First-principles data

| crystal | symmetry | functional | ΔH_f [eV atom⁻¹] |
|---|---|---|---|
| LiGe | Cmcm | r2SCAN meta-GGA | -0.24 |